DFT results

formula & system & theory & average Co–N(ring) bond length [angstrom] & mean Co–O(water) bond distance [angstrom] & number of solute–outer water hydrogen bonds with the solute as donor & no. of H-bonds accepted from outer H₂O \\
\hline
aqueous species Co(C$_{6}$H$_{5}$N$_{3}$)(H$_{2}$O)$_{5}$³⁺ & octahedral, singlet, ligand bound by 1 ring N, protonated at ring N; ligand, in any protonation state: benzotriazole & B3LYP-D4/C-PCM with 12 explicit outer waters & 1.923 & 1.924 & 10 & 2 \\
[Co(CH$_{2}$N$_{5}$)(H$_{2}$O)$_{5}$]⁺ dissolved in water & octahedral, quartet, ligand bound by 1 ring N; ligand, in any protonation state: 5-aminotetrazolate & B3LYP-D4/C-PCM with 12 explicit outer waters & 2.098 & 2.152 & 9 & 6 \\